[one-shot HSE06 on r2SCAN+rVV10 orbitals and geometries] free-standing (100) slab of cubic (Fm-3m) HfO2 with 5 cation layers, both faces clean, not allowed to lower its symmetry (remark: not checked against measurements; keeps its phase only while its symmetry is held; the k-mesh can miss a band edge): ionisation energy (mean of both faces) = 8.32 eV, average electron affinity (EA) of the top and bottom surfaces = 3.27 eV, theoretical bandgap energy (counting any surface states) = 5.0 eV